DFT results

H-passivated Ge<sub>0.875</sub>Sn<sub>0.125</sub>(001)-2×1, except at the reaction site, pseudomorphic to Ge with −1.9% in-plane strain, reaction Si2H6(g) → SiH3* + SiH3* (dissociative adsorption) at the two atoms of one dimer (bare Ge and bare Ge), surface supercell of 2.56 nm²
functional: r2SCAN+rVV10
remark: one random arrangement of the alloy
distance between Si and Ge at the transition state, the shorter of two bonds the reaction forms: 2.81 Å
TS bond distance Si-Ge, longer of the two bonds formed in the reaction: 3.39 Å
TS bond length of the Si–Si bond that is cleaved: 2.49 Å
lower-bound estimate of the transition structure's imaginary frequency: 108 cm^-1

otherwise H-passivated Ge(001)-2×1 surface, reaction Si2H6(g) → SiH3* + SiH3* (dissociative adsorption; SiH3 goes to the Ge atom and SiH3 to the Sn atom) at neighbouring atoms of two dimers in one row (bare Ge and bare Sn), surface supercell of 2.56 nm²
functional: r2SCAN+rVV10
R(Si-Ge) in the transition-state geometry, new bond: 2.71 Å
R(Si-Sn) in the transition-state geometry, new bond: 3.02 Å
TS bond length of the Si–Si bond that is cleaved: 2.46 Å
lower-bound estimate of the transition structure's imaginary frequency: 114 cm^-1